DFT results

HSE06 hybrid DFT run on monoclinic CaSnSr2Te4 (P2/m), neutral V_Sr defect (site 1 of 2), 32-atom cell, from the pure elements (remark: doubtful: it includes the strain energy of another functional's geometry) finished: formation energy E_f = 4.85 eV
OFR2 run on Zr4AuGa (P4/mcc), neutral Zr-on-Au antisite, 24-atom cell, from the pure elements (remark: doubtful: it includes the strain energy of another functional's geometry) finished: formation energy E_f = 1.52 eV
r2SCAN+SOC run on Hf2Zr2TaSe10 (P-3m1), neutral Hf interstitial, 45-atom cell, from the pure elements (remark: doubtful: it includes the strain energy of another functional's geometry) finished: formation energy E_f = -0.42 eV
WC run on trigonal P3Pd6Y2 (P31m), neutral Y_Pd defect (3-fold site), 33-atom cell, from the pure elements (remark: doubtful: it includes the strain energy of another functional's geometry) finished: formation energy E_f = -0.15 eV
HSE06 hybrid DFT run on tetragonal Au3Ga4La2Mg (P-4m2), neutral Mg_i defect, 30-atom cell, from the pure elements (remark: doubtful: it includes the strain energy of another functional's geometry) finished: formation energy E_f = 2.02 eV
SevenNet-l3i5 (machine-learned potential) run on tetragonal CdMgO2 (I-42d), neutral V_O defect, 32-atom cell, from the pure elements finished: formation energy E_f = 3.91 eV
r2SCAN meta-GGA run on In3AlN2P2 (Pmm2), neutral In vacancy (site 2 of 2), 32-atom cell, from the pure elements finished: formation energy E_f = 4.56 eV
SevenNet-l3i5 (machine-learned potential) run on orthorhombic Al2As3In (Cmc2_1), neutral Al_As defect (next to 2 Al and 2 In), 36-atom cell, from the pure elements finished: formation energy E_f = 2.22 eV